First-principles data

| crystal | space group | case | functional | remark | result |
|---|---|---|---|---|---|
| GaSb | F-43m | recoiling Ga atom, bonded to 4 Sb, 144-atom cell at 0 K, kicked along [-1 -0.72 0.65], 11° from pointing at a bonded neighbour, on a line that passes 0.5 Å from the Sb atom 2.6 Å ahead, one trajectory after a recoil of 15.7 eV | HSE06 on r2SCAN geometries | not checked against measurements; the pseudopotentials are a few % off in the closest collision | max. PE over trajectory frames (perfect lattice taken as zero) 13.42 eV |
| InGaZnO4 | - | recoiling O atom, layered, Ga/Zn-ordered structure, axes b < a < c, bonded to 2 Ga and 2 Zn, 182-atom cell at 0 K, kicked along [-0.03 -1 -0.16], 44° from pointing at a bonded neighbour, on a line that passes 0.7 Å from the Ga atom 3.9 Å ahead, one trajectory after a recoil of 17.2 eV | HSE06 on r2SCAN geometries | not checked against measurements; may be off, as a trajectory didn't conserve energy well; may depend on the k-points and the cell's size | max. PE over trajectory frames (perfect lattice taken as zero) 13.22 eV |
| WS2 | - | recoiling W atom, 2H polytype, bonded to 6 S, 150-atom cell at 0 K, at r2SCAN+rVV10's lattice, kicked along [-1 0.52 0.48 0.11], 36° from pointing at a bonded neighbour, on a line that passes 0.9 Å from the W atom 3.0 Å ahead, one trajectory after a recoil of 35.7 eV | PBEsol on r2SCAN geometries | not checked against measurements | max. PE over trajectory frames (perfect lattice taken as zero) 25.18 eV |
| AlSb | F-43m | recoiling Al atom, bonded to 4 Sb, 144-atom cell at 0 K, kicked along [-1 1 0.2], 43° from pointing at a bonded neighbour, on a line that passes 0.6 Å from the Al atom 4.3 Å ahead, one trajectory after a recoil of 9.95 eV | r2SCAN molecular dynamics | - | potential energy relative to the perfect crystal at 3.98 fs 0.42 eV; potential energy relative to the perfect crystal at 5.35 fs 0.73 eV; potential energy relative to the perfect crystal at 8.15 fs 1.58 eV; potential energy relative to the perfect crystal at 11.1 fs 2.57 eV; potential energy relative to the perfect crystal at 15.92 fs 3.53 eV; potential energy relative to the perfect crystal at 24.42 fs 2.98 eV |
| Sb2Te3 | - | recoiling Te atom, tetradymite structure, bonded to 3 Sb, 140-atom cell at 0 K, at r2SCAN+rVV10's lattice, kicked along [0.93 -1 0.07 0.06], 19° from pointing at a bonded neighbour, on a line that passes 1.0 Å from the Sb atom 2.8 Å ahead, one trajectory after a recoil of 18.8 eV | r2SCAN molecular dynamics | - | potential energy relative to the perfect crystal at 886.4 fs 6.14 eV |
| BN | - | recoiling B atom, hexagonal BN structure, bonded to 3 N, 192-atom cell at 0 K, at r2SCAN+rVV10's lattice, kicked about 3° off [-1010], 3° from pointing at a bonded neighbour, on a line that passes 0.1 Å from the N atom 1.4 Å ahead, one trajectory after a recoil of 39.1 eV | r2SCAN meta-GGA | not checked against measurements | max. PE over trajectory frames (perfect lattice taken as zero) 29.34 eV |
| Si2N2O | - | recoiling N atom, sinoite structure, axes c < b < a, bonded to 3 Si, 200-atom cell at 0 K, kicked about 3° off [100], 59° from pointing at a bonded neighbour, on a line that passes 1.1 Å from the O atom 2.5 Å ahead, one trajectory after a recoil of 18.8 eV | RPBE on r2SCAN geometries | not checked against measurements | max. PE over trajectory frames (perfect lattice taken as zero) 14.65 eV |
| AlAs | F-43m | recoiling Al atom, bonded to 4 As, 144-atom cell at 0 K, kicked about 3° off [100], 53° from pointing at a bonded neighbour, on a line that passes 1.8 Å from the As atom 4.3 Å ahead, one trajectory after a recoil of 24.8 eV | r2SCAN molecular dynamics | - | potential energy relative to the perfect crystal at 3.39 fs 0.97 eV; potential energy relative to the perfect crystal at 5.13 fs 2.03 eV; potential energy relative to the perfect crystal at 7.81 fs 3.81 eV; potential energy relative to the perfect crystal at 10.6 fs 5.08 eV; potential energy relative to the perfect crystal at 16.37 fs 5.06 eV; potential energy relative to the perfect crystal at 24.07 fs 5.51 eV |
| MgO | Fm-3m | recoiling O atom, bonded to 6 Mg, 184-atom cell at 0 K, kicked about 3° off [211], 33° from pointing at a bonded neighbour, on a line that passes 1.1 Å from the Mg atom 1.8 Å ahead, one trajectory after a recoil of 42.8 eV | r2SCAN molecular dynamics | - | potential energy relative to the perfect crystal at 2.48 fs 2.28 eV; potential energy relative to the perfect crystal at 3.98 fs 6.66 eV; potential energy relative to the perfect crystal at 5.53 fs 12.53 eV; potential energy relative to the perfect crystal at 8.42 fs 14.75 eV; potential energy relative to the perfect crystal at 12.42 fs 17.46 eV; potential energy relative to the perfect crystal at 19.14 fs 16.99 eV |
| GaN | P63mc | recoiling N atom, wurtzite structure, bonded to 4 Ga, 192-atom cell at 0 K, kicked along [0.19 0.81 -1 0.17], 14° from pointing at a bonded neighbour, on a line that passes 0.5 Å from the Ga atom 1.9 Å ahead, one trajectory after a recoil of 20.6 eV | r2SCAN meta-GGA | not checked against measurements | max. PE over trajectory frames (perfect lattice taken as zero) 17.38 eV |
| WSe2 | - | recoiling Se atom, 2H polytype, bonded to 3 W, 150-atom cell at 0 K, at r2SCAN+rVV10's lattice, kicked about 3° off the line of one of its bonds, towards that neighbour, 3° from pointing at a bonded neighbour, 46° from the c axis, on a line that passes 0.1 Å from the W atom 2.5 Å ahead, one trajectory after a recoil of 35.7 eV | r2SCAN meta-GGA | not checked against measurements | max. PE over trajectory frames (perfect lattice taken as zero) 27.15 eV |
| ordered In0.5Ga0.5As | - | recoiling Ga atom, CuAu-ordered zinc blende structure, bonded to 4 As, 144-atom cell at 0 K, kicked along [-0.61 -1 0.69], 12° from pointing at a bonded neighbour, on a line that passes 0.5 Å from the As atom 2.4 Å ahead, one trajectory after a recoil of 15.7 eV | r2SCAN molecular dynamics | - | potential energy relative to the perfect crystal at 58.98 fs 6.63 eV; potential energy relative to the perfect crystal at 87.72 fs 9.05 eV; potential energy relative to the perfect crystal at 132.87 fs 11.01 eV; potential energy relative to the perfect crystal at 192.89 fs 12.78 eV; potential energy relative to the perfect crystal at 290.39 fs 10.81 eV; potential energy relative to the perfect crystal at 440.39 fs 9.56 eV |
| MoS2 | - | recoiling S atom, 2H polytype, bonded to 3 Mo, 150-atom cell at 0 K, at r2SCAN+rVV10's lattice, kicked along [0.8 -1 0.2 -0.14], 60° from pointing at a bonded neighbour, on a line that passes 1.4 Å from the S atom 2.8 Å ahead, one trajectory after a recoil of 13.1 eV | r2SCAN molecular dynamics | - | potential energy relative to the perfect crystal at 3.82 fs 0.63 eV; potential energy relative to the perfect crystal at 5.12 fs 1.07 eV; potential energy relative to the perfect crystal at 7.79 fs 2.16 eV; potential energy relative to the perfect crystal at 12.08 fs 3.99 eV; potential energy relative to the perfect crystal at 18.51 fs 5.90 eV; potential energy relative to the perfect crystal at 27.61 fs 6.84 eV |
| SiC | P63mc | recoiling C atom, 4H polytype, on one of the polytype's inequivalent sites, bonded to 4 Si, 192-atom cell at 0 K, kicked along [-1 0.52 0.48 0.73], 45° from pointing at a bonded neighbour, on a line that passes 0.9 Å from the Si atom 4.3 Å ahead, one trajectory after a recoil of 27.1 eV | r2SCAN meta-GGA | not checked against measurements | max. PE over trajectory frames (perfect lattice taken as zero) 23.03 eV |